DFT results

Task: estimate the mBEEF result for the neutral lithium interstitial (Li_i) in trigonal CsRbTeF6 (space group #143) (27-atom simulation cell).
Answer: net spin magnetic moment per cell 1 μB and maximum site-projected spin moment 0.420 μB

Task: estimate the PBEsol result for gallium at the silicon position (GaSi) (site 5 of 5) in triclinic CaSi2O5 (space group #2) (1 out of 8).
Answer: net spin magnetic moment per cell 0.989 μB and maximum site-projected spin moment 0.286 μB

Task: estimate the BEEF-vdW result for antimony at the sulfur position (SbS) in rhombohedral HgIn4P4S (space group #160) (1 out of 4) (remark: doubtful: the moment doesn't fit the electron count, so bands are partly filled on this k-mesh).
Answer: net spin magnetic moment per cell 0.756 μB and maximum site-projected spin moment 0.146 μB

Q: What does LDA give for a neutral indium vacancy (VIn) in rhombohedral In3Al3PAs5 (space group #146) (24-atom simulation cell) (remark: doubtful: the moment doesn't fit the electron count, so bands are partly filled on this k-mesh)?
A: The net spin magnetic moment per cell is 0.736 μB and the maximum site-projected spin moment is 0.197 μB.

Task: estimate the PBEsol result for a neutral potassium vacancy (VK) (10-fold site) in orthorhombic K2P3 (space group #70) (40-atom simulation cell).
Answer: net spin magnetic moment per cell 0.948 μB and maximum site-projected spin moment 0.062 μB

Q: What does r2SCAN+D3(BJ) give for neutral arsenic on the aluminum site (AsAl) (site 3 of 3) in rhombohedral InGa3Al3As7 (space group #160) (42-atom simulation cell)?
A: The net spin magnetic moment per cell is 0.000 μB and the maximum site-projected spin moment is 0.000 μB.

Q: What does r2SCAN give for a neutral Cd vacancy (site 4 of 4) in Cd4HgZnS6 (space group P3m1) (36-atom cell) (remark: doubtful: the moment doesn't fit the electron count, so bands are partly filled on this k-mesh)?
A: The net spin magnetic moment per cell is 0.873 μB and the maximum site-projected spin moment is 0.135 μB.

Q: What does PBEsol give for cerium at the gadolinium position (CeGd) in pyrochlore gadolinium titanate (1 out of 8) (remark: doubtful)?
A: The net spin magnetic moment per cell is 34 μB and the maximum site-projected spin moment is 6.737 μB.

Q: What does rSCAN give for Ag substituting for Mg in Sr2MgSO6 (space group Fm-3m) (1 in 4) (remark: doubtful)?
A: The net spin magnetic moment per cell is 0.190 μB and the maximum site-projected spin moment is 0.016 μB.

Task: estimate the vdW-DF-cx result for rubidium at the barium position (RbBa) in NiAs-type barium monoxide (space group #194) (1 out of 18).
Answer: net spin magnetic moment per cell 0.924 μB and maximum site-projected spin moment 0.052 μB

Q: What does PBEsol give for antimony at the silicon position (SbSi) in monoclinic ZnTiSiO5 (space group #9) (1 out of 4)?
A: The net spin magnetic moment per cell is 1 μB and the maximum site-projected spin moment is 0.152 μB.

Q: What does r2SCAN give for cobalt at the aluminum position (CoAl) in tetragonal AgCuAl2S4 (space group #121) (1 out of 8) (remark: doubtful: the moment doesn't fit the electron count, so bands are partly filled on this k-mesh)?
A: The net spin magnetic moment per cell is 3.111 μB and the maximum site-projected spin moment is 2.380 μB.

Q: What does vdW-DF2 give for a neutral phosphorus vacancy (VP) in orthorhombic InAlPAs (space group #24) (32-atom simulation cell) (remark: doubtful)?
A: The net spin magnetic moment per cell is 0.142 μB and the maximum site-projected spin moment is 0.013 μB.

Q: What does AM05 give for gallium at the germanium position (GaGe) in rhombohedral NiIn2GeO6 (space group #146) (1 out of 4)?
A: The net spin magnetic moment per cell is 7.007 μB and the maximum site-projected spin moment is 1.539 μB.

Task: estimate the mTASK result for Cd substituting for Ga (site 2 of 7) in Ga7AlP4As4 (space group R3m) (14.3% Cd) (remark: doubtful: the k-mesh, or the interpolation on it, may be too coarse).
Answer: net spin magnetic moment per cell 0.358 μB and maximum site-projected spin moment 0.176 μB

Task: estimate the HSEsol result for a neutral bromine vacancy (VBr) in tetragonal bismuthyl bromide (24-atom simulation cell) (remark: doubtful).
Answer: net spin magnetic moment per cell 0.250 μB and maximum site-projected spin moment 0.015 μB